We ran a learned potential, quasi-harmonic to first order, on a structure that the potential relaxed and DFT didn't on tetragonal Cu4AgZn4Ga (P4/m) and found that its mean linear thermal expansion at 300 K by a learned potential is 20.7 10⁻⁶/K, its mean Grüneisen parameter at 300 K by a learned potential is 2.41, its thermal pressure coefficient at 300 K by a learned potential is 7.15 MPa/K, its thermal expansion along a at 300 K by a learned potential is 14.0 10⁻⁶/K, its thermal expansion along b at 300 K by a learned potential is 14.0 10⁻⁶/K and its thermal expansion along c at 300 K by a learned potential is 34.0 10⁻⁶/K.
We ran a learned potential, quasi-harmonic to first order, on a structure that the potential relaxed and DFT didn't on monoclinic Lu2BeO4 (C2/m) and found that its mean linear thermal expansion at 300 K by a learned potential is 11.6 10⁻⁶/K, its mean linear thermal expansion from 300 to 1000 K by a learned potential is 13.2 10⁻⁶/K, its mean Grüneisen parameter at 300 K by a learned potential is 2.21 and its thermal pressure coefficient at 300 K by a learned potential is 7.02 MPa/K.